DFT results

Q: What does RPBE at r2SCAN's lattice give for the (V_{As}–H_{i}) defect complex in AlAs (charge -1, Cs symmetry, local vibrational mode: the 2nd highest of 5, a bend or wag of H across its bonds to Al and Al)?
A: The harmonic wavenumber (64-site cell, one k-point) is 446 cm-1.